{"formula": "gas-phase reaction WO₂Cl₂ + N₂H₄ → WO₂(NH₂NH)Cl + HCl", "xc": "PW6B95-D3(BJ)//ωB97X-D3(BJ)", "remark": "the same calculation in ωB97M-V missed its lab check on activation energies", "activation enthalpy ΔH‡ at 298 K for the singlet pathway from isolated reactants [kJ mol⁻¹]": 12.4}
{"formula": "gaseous RhClBr2", "case": "name: dibromochlororhodium", "xc": "ωB97M-V//ωB97X-D3(BJ)", "remark": "not checked against measurements; a ground state's spin is unsure; not a one-electron transition, so may not be a spectrum's first strong band", "VDE of the anion [eV]": 4.85}
{"formula": "3C-SiC (F-43m) with N on 3.7% of the C sites (1.8×10²¹ cm⁻³)", "case": "periodic array of neutral dopants, at the undoped r2SCAN lattice, no spin-orbit coupling", "xc": "TASK on r²SCAN geometries", "remark": "the same calculation in HSE06 missed its lab check", "computed electron-induced band gap change in the pristine host (jellium model, equal carrier density) [eV]": -0.053, "optical effective mass m*_opt of the dopant-free host with as many extra electrons and a uniform neutralizing background [m0]": 0.354, "unscreened plasma frequency of the undoped host with the same number of electrons in a jellium background [eV]": 2.64}
{"formula": "fluorine incorporated in place of oxygen in an amorphous oxide of In, Ga and Zn in the atomic ratio 3:1:2", "case": "at an O site originally bonded to Ga at 1.80 Å, In at 2.07 Å, In at 2.24 Å", "xc": "HISS", "remark": "a learned potential made the glass; not checked against measurements; one site in one model; the ion has left its site, so it's more like an interstitial near a neutral vacancy", "Ec − ε(+1/−1) [eV]": -0.50}
{"formula": "gas-phase reaction GaMe2(iPr) → GaHMe2 + propene", "xc": "transition-state theory on ωB97M(2)//PBE0-D3(BJ)", "remark": "not checked against measurements", "log10[k∞(200 °C)/s⁻¹]": -4.4, "log10[k∞(300 °C)/s⁻¹]": -1.4, "log10[k∞(400 °C)/s⁻¹]": 0.7}
{"formula": "model SiOCH: methylated a-SiO₂, 2.8 Si-CH₃ nm⁻², 1.4 OH nm⁻²", "case": "reaction O-H* + Ir(acac)3 → O-Ir(acac)2* + Hacac (Ir(acac)3 = tris(acetylacetonato)iridium) at a full inhibitor layer of (dimethylamino)trimethylsilane (bound by SiMe3(NMe2) + H* → SiC3H9* + C2H7N; 0.7 per nm²), 1.45 nm² cell, gas at 10 Pa", "xc": "transition-state theory on r²SCAN+rVV10", "remark": "not checked against measurements; one patch of a glass that a learned potential made; the slab may have a lower form; with estimated vibrations", "log10 of the backward rate constant (s⁻¹) at 250 °C": 4.7, "Arrhenius activation energy for desorption of the gaseous product at 250 °C [eV]": 1.63, "log10 of the attempt frequency for desorption of the volatile product in s⁻¹ at 250 °C": 17.8, "common logarithm of k_des in s⁻¹ for the volatile product at 250 °C": 2.1}
{"formula": "aqueous cleavage of the Al-N bond of [Al(OH)3-NH2]⁻ (a cluster model of AlN in an alkali) by H2O2 (keeping its O-O bond)", "case": "3 further explicit waters, etchant at 1 mol/L, a path on which the metal first binds the new group", "xc": "PBE0-D3(BJ)/SMD//B3LYP-D4", "remark": "this method missed its lab check; the change with temperature is unreliable; the metal has fewer neighbors than in many solids, so may react far more easily than its film; the metal may hold too few waters; ωB97M-V's barriers on metals are below measured ones", "log10(k_Eyring/s⁻¹) per bond at 80 °C with 1 mol/L etchant": 7.1}
{"formula": "hydroxylated monoclinic ZrO₂(-111) with 4.5 bridging OH/nm²", "case": "reaction O-Zr(C5H5)(NMe2)2* + O3 → O-Zr(NMe2)2(C5H5O3)* (oxidant's insertion; following O-H* + ZrCp(NMe2)3 → O-Zr(C5H5)(NMe2)2* + HNMe2; the grafted Zr is bonded to two O of the surface), 1.33 nm² cell", "xc": "HSE06-D3(BJ)//r²SCAN+rVV10", "remark": "not checked against measurements", "energy of reaction, from isolated reactants to product [eV]": -1.19}
{"formula": "aqueous cleavage of the Si-N bond of Si(NH2)3-NH2 (a cluster model of silicon nitride) by water (helped by NH4⁺)", "case": "3 further explicit waters, etchant at 1 mol/L, an alternative to the lowest path found, associative path", "xc": "ωB97M-V/SMD//B3LYP-D4", "remark": "this method missed its lab check; ωB97M-V's Si-N barriers are far below those from measured etch rates", "Gibbs energy of activation at 25 °C taken as the largest increase from the reactants or any preceding minimum [kJ mol⁻¹]": 46.0}
{"formula": "the reaction Ir(CH2CHCH2)3(g) + 3/2 chd(g) → Ir(s) + 3/2 C6H6(g) + 3 CH3CHCH2(g)", "case": "chd: 1,3-cyclohexadiene", "xc": "ωB97M-V with measured sublimation enthalpies", "remark": "this method missed its lab check", "reaction enthalpy at 298 K [eV]": -2.44}
{"formula": "gaseous RuEt⁻", "case": "triplet, anion of: ethylruthenium", "xc": "ωB97X-D3(BJ)", "central atom–ligand distance d(Ru–C) [Å]": 2.034}
{"formula": "TiN(001)/a-ZrO₂/TiN(001) stack with an interstitial O", "case": "1.9 Å from the electrode's outer plane at interface 1, 8.6×10¹³ per cm²", "xc": "DFT (r2SCAN)", "remark": "one site in one model; includes another atom's leaving its site; includes a wider rearrangement of the stack; the oxide holds a little charge at the Fermi level; only its sign was checked against measurements", "electron barrier shift (positive for an increase in effective work function) [eV]": 0.10}
{"formula": "InGaZnO₄ in a low-density amorphous state at 5.53 g/cm³", "case": "Zn atom (neighbours O at 1.93, 1.98, 2.06 and 2.13 Å; nearest metal Zn at 2.80 Å; 3.3 Å from the defect) at interstitial H (charge +1; as a hydroxyl; nearest metals In at 2.5 Å, Zn at 2.6 Å, Zn at 2.8 Å, Ga at 2.9 Å and Zn at 3.2 Å)", "xc": "r²SCAN ΔSCF", "remark": "not checked against measurements; a learned potential made the glass; without the cell's charged background, about 0.2 eV higher per unit of positive charge", "EB(Zn 2p) − ⟨EB(Zn 2p, defect-free film)⟩ [eV]": 0.64}
{"formula": "gaseous Co(O2CH)", "case": "name: (formato)cobalt", "xc": "B2GP-PLYP-D3(BJ)//ωB97X-D3(BJ)", "remark": "not checked against measurements; spin-contaminated; an electronic state is unsure", "IP_vert [eV]": 7.46, "AIE [eV]": 7.26, "EA (vertical) [eV]": 1.20, "adiabatic electron affinity EA_ad (anion undergoes rearrangement) [eV]": 1.56, "vertical detachment energy of the rearranged negative ion [eV]": 2.03}
{"formula": "rutile SnO₂", "case": "Nb_Sn-Al_Sn complex, charge 0", "xc": "DFT (r2SCAN)", "remark": "such values missed their lab check, which had only other elements", "initial-state Sn 3d BE shift vs. pristine bulk (one atom, 4.5 Å from defect center) [eV]": -0.02, "initial-state Sn 3d BE shift vs. pristine bulk (one atom, 4.6 Å from defect center) [eV]": -0.09, "initial-state Sn 3d BE shift vs. pristine bulk (one atom, 4.9 Å from defect center) [eV]": 0.14}
{"formula": "GaAs (F-43m) with Te on 3.7% of the As sites (8.1×10²⁰ cm⁻³)", "case": "periodic array of neutral dopants, at the undoped r2SCAN lattice, no spin-orbit coupling", "xc": "TASK on r²SCAN geometries", "remark": "the same calculation in HSE06 missed its lab check", "computed electron-induced band gap change in the pristine host (jellium model, equal carrier density) [eV]": -0.015}
{"formula": "loss of one Cl atom from adsorbed SiClN(CH₃)₂ to the surface, forming SiN(CH₃)₂* and Cl*, on Si-terminated TiSi₂ (C54) (111)", "xc": "r²SCAN+rVV10//rev-vdW-DF2", "remark": "not checked against measurements", "reaction energy with each species adsorbed separately [eV]": 0.40}
{"formula": "Al-terminated CsCl-type NiAl(111) with 15.6 O atoms per nm², deposited at random and annealed", "case": "mean of 2 samples, 128 Å² surface cell", "xc": "DFT (r2SCAN)", "remark": "not checked against measurements", "fraction of reflected electrons with conserved in-plane wavevector": 0.34, "share of reflected electrons that change band": 0.15}
{"formula": "gaseous Hf(SiCl3)Cl2", "case": "name: dichloro(trichlorosilyl)hafnium", "xc": "ωB97M-V//ωB97X-D3(BJ)", "remark": "not checked against measurements", "adiabatic ionization potential with rearrangement of the cation [eV]": 6.04}
{"formula": "3C-SiC", "sg": "F-43m", "case": "Ag on Si's site, neutral, 3 unpaired electrons, 1e20 defects/cm³", "xc": "HSE06 (partly with r²SCAN force constants) + T-matrix and Boltzmann transport", "remark": "the same calculation in r2SCAN missed its lab check; leaves out scattering by the defect's spin or reorientation; may not be converged in the phonon mesh; from a small supercell, whose images affect the defect strongly", "κph at 300 K for a 20 nm phonon-boundary scattering length [W/(m·K)]": 30.6, "κph at 300 K for a 100 nm phonon-boundary scattering length [W/(m·K)]": 67.5, "κph at 300 K for a 1000 nm phonon-boundary scattering length [W/(m·K)]": 108}
{"formula": "wurtzite CdS", "sg": "P6₃mc", "case": "Cu_Cd defect, in the growth that favours it most, with chemical potentials relative to the elements of -0.49 eV for Cu and -1.5 eV for Cd", "xc": "r²SCAN+rVV10 with HSE06 band edges", "remark": "not checked against measurements", "defect formation energy at the valence band maximum (q = +2) [eV]": 1.10, "defect formation energy at the valence band maximum (q = -1) [eV]": 1.93}
{"formula": "Zr(NMe2)4 adsorbed on bare Ge(100), with buckled dimers (p(2×2))", "case": "coverage 0.78 per nm², intact", "xc": "RPBE-D3//r²SCAN+rVV10", "remark": "the same calculation in r2SCAN+rVV10 missed its lab check", "adsorption energy (negative if bound) [eV]": -2.10}
{"formula": "Cp adsorbed on Mo(321)", "xc": "rev-vdW-DF2", "closest C(ads)–Mo(surf) contact [Å]": 2.29, "longest carbon-carbon bond length in the adsorbate [Å]": 1.45}
{"formula": "the gas-phase dissociative ionization e⁻ + InMe2(OiPr) → InMe2⁺ + OiPr + 2 e⁻", "xc": "PBE0-D3(BJ)//ωB97X-D3(BJ)", "remark": "not checked against measurements", "thermodynamic threshold (T = 0 K) [eV]": 9.07}
{"formula": "HBr on the mixed aluminum/scandium-terminated Al₃Sc (111) surface", "xc": "rev-vdW-DF2", "remark": "this method missed its lab check on binding energies; some starts fell apart, so it may be short-lived", "free energy of adsorption with harmonic vibrational contributions at 200 °C and 10 Pa [eV]": 0.59, "free energy of adsorption with harmonic vibrational contributions at 300 °C and 10 Pa [eV]": 0.79, "free energy of adsorption with harmonic vibrational contributions at 400 °C and 10 Pa [eV]": 0.99}
{"formula": "Sn(OH)₂⁺ formation from gas-phase SnH(OH)₂ (e⁻ + SnH(OH)₂ → Sn(OH)₂⁺ + H + 2e⁻)", "xc": "B2GP-PLYP-D3(BJ)//ωB97X-D3(BJ)", "remark": "not checked against measurements", "thermodynamic threshold (T = 0 K) [eV]": 10.27}
{"formula": "perovskite SrTiO3 with 1 Ba for Sr in 4 formula units", "case": "(111) film at -2% biaxial strain, space group Pm, pseudocubic axes a ≤ b ≤ c, single domain at 0 K and fixed strain", "xc": "r²SCAN+rVV10 with PBEsol's Born charges and ε∞", "remark": "this method missed its lab check; a very soft mode makes the permittivity uncertain normal to the film; functionals disagree on how polar it is; for one orientation of the dopants; the cell is polar, so this may be a frozen ferroelectric's response; omits the quantum motion that keeps real SrTiO3 non-polar", "lowest principal static dielectric constant": 231, "middle eigenvalue of ε_static": 235, "highest principal value of the static permittivity tensor": 550}
{"formula": "elementary step Ti(NH₃)F* → Ti(NH₃)* + F* at the N/Ti-terminated (100) surface of TiN", "xc": "harmonic transition-state theory on RPBE//rev-vdW-DF2", "log10 of the forward rate constant in s⁻¹ at 200 °C": 2.4, "log10 of the forward rate constant in s⁻¹ at 300 °C": 4.4, "log10 of the forward rate constant in s⁻¹ at 400 °C": 5.8}
{"formula": "gaseous MoO2I2", "case": "name: diiododioxomolybdenum", "xc": "ωB97M-V//ωB97X-D3(BJ)", "I 5p character of the orbital vacated on vertical ionization [%]": 96, "rms radius of the hole orbital for vertical ionization [Å]": 2.5}
{"formula": "an isolated pair of neutral As and Xe atoms", "case": "lowest electronic state found, positive if the Xe end is positive", "xc": "scalar-relativistic r²SCAN", "μ(R = 3.5 Å) [D]": 0.39, "μ(R = 3.75 Å) [D]": 0.22}
{"formula": "F-43m GaAs host with silicon incorporated at 3.12% of the gallium lattice positions (6.9×10²⁰ cm⁻³)", "case": "periodic array of neutral dopants, at the undoped r2SCAN lattice, no spin-orbit coupling", "xc": "DFT (r2SCAN)", "remark": "the same calculation in HSE06 missed its lab check; the sampled k-points may miss some valleys", "EF − EV [eV]": 1.600, "absorption-edge blueshift [eV]": 0.724, "electron optical effective mass [m0]": 0.200, "bare plasma energy [eV]": 2.17}
{"formula": "single Br dopant replacing a host atom 4.2 Å under the Ru(0001) surface", "xc": "BEEF-vdW on rescaled rev-vdW-DF2 geometries", "remark": "the same calculation in rev-vdW-DF2 missed its lab check on pure metals", "energy to replace one ruthenium atom with bromine, referred to gaseous HBr less half a molecule of H₂ and to solid ruthenium [eV]": 4.32}